Simulation summary

Experiment gives CdSe (wurtzite, P63mc) an electron affinity of 4.95 eV (300 K). Calculations on a (10-10)-oriented surface of wurtzite CdSe (P6_3mc) (14.9 Å film) with DFT-PBEsol yield an electron affinity of 4.7 eV.
Calculations on a 2D sheet of Nb2S5 (Pmmn) (1 layer) with vdW-DF2 yield an electron affinity of 5.7 eV.
Calculations on a (100)-oriented surface of HfGeO4 (Cmmm) (9.8 Å film) with HSE06@PBE yield an electron affinity of 6.8 eV.
When SnSe2 (P-3m1) is measured, the electron affinity is 5.18 eV (n-type). With DFT-r2SCAN, we obtain for a 2D sheet of 1T-SnSe2 (P-3m1) (1 layer) an electron affinity of 5.3 eV.
With PBE+D3(BJ), we obtain for a (010)-oriented surface of Sr3As4 (Fdd2) (8.9 Å film) an electron affinity of 2.6 eV.
With BLYP+D3(BJ), we obtain for a (100)-oriented surface of Zn2CdO3 (Cmc2_1) (5.1 Å film) an electron affinity of 4.3 eV.
With HSE06+D3(BJ), we obtain for a (10-11) film of Te (about 10 Å thick, with Se for the outermost Te) (remark: doubtful: the step to a band edge, which was taken from another method's bands, may not hold here) an electron affinity of 4.8 eV.
With MS2, we obtain for a 2D sheet of Pt2Pd2Se4TeS3 (remark: doubtful) an electron affinity of 4.0 eV.
Calculations on a (001)-oriented surface of NaLuO2 (I4_1/amd) (5.0 Å film) with vdW-DF-C09 yield an electron affinity of 1.3 eV.
Calculations on a (11-20)-oriented surface of MgCdSe2 (R3m) (6.4 Å film) with DFT-HSE06 yield an electron affinity of 3.5 eV.
With DFT-PBEsol, we obtain for the (100) surface of Sr2FeO3Cl (P4/nmm) (3.9 Å film) (remark: not the ground state) an electron affinity of 3.9 eV.
Calculations on a 2D sheet of In2TeSe with PBE+D3(BJ) (remark: doubtful) yield an electron affinity of 4.3 eV.
Calculations on the (001) surface of MgGeO3 (C2/m) (11.5 Å film) with DFT-PBE yield an electron affinity of 4.9 eV.
With DFT-PBEsol, we obtain for a slab cut parallel to the (110) plane of InAs (about 11 Å thick) an electron affinity of 4.2 eV.
Calculations on a 2D sheet of ZrSnS4 (P2/m) (2 layers) with DFT-HSE06 yield an electron affinity of 6.2 eV.
Calculations on a (010)-oriented surface of SnSi2 (Imm2) (18.4 Å film, hydrogen-capped) with BLYP yield an electron affinity of 3.7 eV.
Calculations on a (010)-oriented surface of In2GaP2As (Imm2) (12.3 Å film) with vdW-DF-C09 yield an electron affinity of 3.9 eV.
With DFT-PBEsol, we obtain for a (110)-oriented surface of HP3-SiS2 (6.0 Å film) an electron affinity of 4.5 eV.
Calculations on a (100)-oriented surface of TiSnO4 (I-4m2) (5.7 Å film) with DFT (LDA) yield an electron affinity of 4.5 eV.
With DFT-HSE06, we obtain for a (100)-oriented surface of ZrTiO4 (Pmma) (7.8 Å film) an electron affinity of 3.7 eV.
With HSE06@PBE, we obtain for a (11-20)-oriented surface of MgCd2Te3 (P3m1) (7.0 Å film) an electron affinity of 3.5 eV.
With DFT-PBE, we obtain for a sheet of Bi2Sb2SeTe2S3 an electron affinity of 4.9 eV.
With DFT-PBEsol, we obtain for a 2D sheet of WSSe (remark: doubtful) an electron affinity of 4.0 eV.
Calculations on the (100) surface of orthorhombic ZnSiN2 (Pna21) (13.1 Å film) with DFT-PBEsol yield an electron affinity of 3.5 eV.
When CdTe (F-43m) is measured, the electron affinity is 4.28 eV (p-type). With HSE06@PBE, we obtain for a (10-10)-oriented surface of hexagonal CdTe (4.0 Å film) an electron affinity of 3.5 eV.
Measurements on SiO2 (amorphous) find an electron affinity of 0.9 eV (298 K). With DFT-PBEsol, we obtain for a (110)-oriented surface of stishovite (SiO2) (P4_2/mnm) (14.8 Å film) an electron affinity of 4.1 eV.
In the lab, SnO2 (P42/mnm) shows an electron affinity of 4.45 eV. Calculations on a (001)-oriented surface of α-PbO2-type SnO2 (Pbcn) (5.2 Å film) with DFT-r2SCAN yield an electron affinity of 6.1 eV.
With DFT-r2SCAN, we obtain for a (110)-oriented surface of Cd2Sn3O8 (C2/m) (10.9 Å film) an electron affinity of 5.4 eV.
With DFT-HSE06, we obtain for a slab cut parallel to the (010) plane of SnSiO4 (about 9 Å thick ({100} on the underlying tetragonal axes)) an electron affinity of 5.3 eV.
As measured, Si3N4 (amorphous) has an electron affinity of 2 eV. Calculations on a (0001)-oriented surface of β-Si3N4 (7.3 Å film) with DFT-HSE06 yield an electron affinity of 3.5 eV.
Calculations on a (11-20)-oriented surface of YAgF4 (R-3m) (7.9 Å film) with DFT-PBE yield an electron affinity of 3.5 eV.
With HSE06@PBE, we obtain for the (0001) surface of beta-Ge3N4 (P63/m) (4.6 Å film) an electron affinity of 5.4 eV.